Calculated properties

RhPt<sub>2</sub>Sn<sub>2</sub> [P-3m1]; PBEsol; atomic volume 19 Å³ per atom
CdAlSiN<sub>3</sub> [P2<sub>1</sub>]; PBEsol; harmonic mean of the directional hole effective masses 1.182 m₀; G<sub>VRH</sub> 100.7 GPa; VRH Young's modulus 257.3 GPa; Poisson's ratio (Hill) 0.278; speed of sound (longitudinal, polycrystalline) 7.996 km s⁻¹
L21 FeCo<sub>2</sub>Ga, +1.5% uniaxial deformation along [111]; HSE06 (remark: without LO-TO splitting); top zone-centre optical mode 254 cm^-1
Gd<sub>2</sub>Ni<sub>2</sub>Sn [Immm]; SevenNet-l3i5 (machine-learned potential); atomic volume 20 Å³ per atom
CuAlSnSe<sub>4</sub> [I-4]; HSE06; calculated band gap E<sub>g</sub> 1.8 eV; vs experiment: CuAlSnSe4 (tetragonal): band gap 1.9 eV
Ta<sub>3</sub>Nb<sub>4</sub> [I4/mmm]; optB86b-vdW; average DOS within approximately ±0.2 eV of the Fermi level 1.521 states/eV per atom
Ga<sub>2</sub>SbS<sub>4</sub> [I4/m]; LDA; ΔH<sub>f</sub> -0.5 eV atom⁻¹
TiCoSi [P-62m], -1.2% uniaxial strain along [11-20]; rSCAN; average DOS within approximately ±0.2 eV of the Fermi level 0.636 states/eV per atom